Q: What does SOGGA give for S substituting for As (next to 3 Al and 1 In) in In4Al3As7 (space group Imm2) (1 in 14)?
A: The ΔE_sub is 0.01 eV.

Q: What does HSE06 hybrid DFT give for S substituting for Se (site 1 of 2) in Pd3NiSe6 (space group R3) (1 in 24)?
A: The ΔE_sub is 0.20 eV.

Q: What does HSE06 hybrid DFT give for a Na-for-Ca substitution in NbCaO3 (space group #161) (site fraction 1/6)?
A: The ΔE_sub is 0.65 eV.

Task: estimate the rev-vdW-DF2 result for an Au-for-Ag substitution in AgMgCa4 (space group #123) (site fraction 1/4) (remark: doubtful: it includes the strain energy of another functional's geometry).
Answer: ΔE_sub -1.07 eV

Task: estimate the PET-OMAD-S+D3(BJ) (machine-learned potential) result for a S-for-Te substitution (site 3 of 4) in BiTe2 (space group #12) (site fraction 1/24).
Answer: ΔE_sub -0.27 eV

Task: estimate the GGA-PBEsol result for a S-for-N substitution (site 2 of 2) in Ga7N2P2As3 (space group #1) (site fraction 1/4) (remark: doubtful).
Answer: ΔE_sub -1.03 eV

Task: estimate the PET-OMat-S+D3(BJ) (machine-learned potential) result for I substituting for Se (6-fold site) in Sb2SeTe2 (space group P-1) (1 in 6).
Answer: ΔE_sub 0.15 eV

Task: estimate the DFT-LDA result for Sn substituting for Sb (site 4 of 6) in BiInSb6Te12 (space group P1) (1 in 12) (remark: doubtful: it includes the strain energy of another functional's geometry).
Answer: ΔE_sub -0.18 eV

Q: What does HSE06 hybrid DFT give for Te substituting for As (site 1 of 4) in Ga2AlAs2Sb (space group P3m1) (1 in 12) (remark: doubtful)?
A: The ΔE_sub is 0.94 eV.

Task: estimate the HSE06 hybrid DFT result for a Te-for-Sb substitution (site 2 of 4) in AlIn5As2Sb4 (space group #1) (site fraction 1/12) (remark: doubtful: it includes the strain energy of another functional's geometry).
Answer: ΔE_sub 0.23 eV

Q: What does GGA-PBEsol give for a Ca-for-La substitution in AlY2LaO6 (space group #31) (site fraction 1/4)?
A: The ΔE_sub is 2.75 eV.

Task: estimate the r2SCAN meta-GGA result for a Ba-for-La substitution (6-fold site) in Ti3La4O12 (space group #148) (site fraction 1/12).
Answer: ΔE_sub 4.31 eV

Task: estimate the GGA-PBEsol result for a Bi-for-Si substitution in Cu3Si (space group #12) (site fraction 1/8).
Answer: ΔE_sub 1.94 eV

Task: estimate the HSE06 hybrid DFT result for a Sn-for-Mo substitution in rocksaline MoMgN2 (site fraction 1/8) (remark: doubtful: it includes the strain energy of another functional's geometry).
Answer: ΔE_sub 6.82 eV

Task: estimate the r2SCAN-L result for a Ca-for-Ga substitution in SC16 GaAs (site fraction 1/16) (remark: doubtful: it includes the strain energy of another functional's geometry).
Answer: ΔE_sub -0.61 eV

Q: What does revTPSS give for Sc substituting for Ti in Ti2AlC MAX phase (space group P63/mmc) (1 in 16) (remark: doubtful: it includes the strain energy of another functional's geometry)?
A: The ΔE_sub is 0.79 eV.

Task: estimate the r2SCAN meta-GGA result for a Se-for-S substitution (site 1 of 2) in Sc4S3 (space group #65) (site fraction 1/12).
Answer: ΔE_sub 0.78 eV

Task: estimate the r2SCAN+D3(BJ)-ATM result for Sb substituting for Bi in In2PBi (space group I-42d) (1 in 8).
Answer: ΔE_sub -0.35 eV

Q: What does GGA-PBEsol give for a Pb-for-Ca substitution in fluorite CaF2 (site fraction 1/16)?
A: The ΔE_sub is 5.08 eV.

Q: What does r2SCAN meta-GGA give for an As-for-Se substitution in Ag2BaGeSe4 (space group #23) (site fraction 1/16)?
A: The ΔE_sub is 1.45 eV.

Task: estimate the GGA-PBEsol result for a Ga-for-Si substitution (site 6 of 7) in SiGe (space group #1) (site fraction 1/14) (remark: doubtful).
Answer: ΔE_sub 0.34 eV

Task: estimate the PET-OMat-S (machine-learned potential) result for a Cd-for-Ru substitution in B2 AlRu (space group #221) (site fraction 1/16).
Answer: ΔE_sub 0.94 eV

Q: What does GGA-PBEsol give for a Pt-for-Ge substitution (6-fold site) in Ge3N4 (space group #141) (site fraction 1/12)?
A: The ΔE_sub is 1.26 eV.

Q: What does PET-OMat-S (machine-learned potential) give for Ag substituting for Mg (site 2 of 5) in Mg15Sb (space group P-6m2) (1 in 45)?
A: The ΔE_sub is -0.41 eV.